Simulation summary

In4GeS3 [I4/mmm] (+1% uniaxial strain along [100]) was studied in PBEsol, where its density of states within about 0.2 eV of the Fermi level equals 0.255 states/eV per atom, its energy relative to the unstrained cell equals 0.550 meV/atom and its uniaxial stress, positive in tension equals 0.861 GPa.
Within HSE06, Y4AsBiSb2 [Cmmm, orthorhombic] (-1.2% biaxial strain in the (001) plane) is found to have a density of states within about 0.2 eV of the Fermi level of 0.096 states/eV per atom, an energy relative to the unstrained cell of 3.465 meV/atom and a mean in-plane stress, positive in tension of -1.609 GPa.
Ru2ZnB2 [P4/mbm, tetragonal] was studied in HSE06, where its calculated band gap equals 0.00 eV.
Within mTASK, BeCd4Se3Te2 [Imm2] (at 1 GPa) is found to have a calculated band gap of 2.03 eV.
Within r2SCAN, B6AsP3Sb2 [P1, triclinic] (remark: without LO-TO splitting) is found to have a highest zone-center phonon frequency of 774 cm⁻¹.
Within WC, Ga3Zn2Sr [P6/mmm, hexagonal] is found to have a calculated band gap of 0.00 eV.
SnHf3O8 [I-42m, tetragonal] was studied in r2SCAN (remark: without LO-TO splitting), where its highest zone-center phonon frequency equals 728 cm⁻¹.
CdCa2NSb [P4/mmm, tetragonal] was studied in HSE12, where its density of states within about 0.2 eV of the Fermi level equals 0.036 states/eV per atom, its shear modulus (Hill average) equals 49.97 GPa, its Young's modulus (Hill average) equals 120.6 GPa, its elastic constant C11 equals 129.1 GPa, its elastic constant C12 equals 23.79 GPa and its elastic constant C13 equals 44.58 GPa.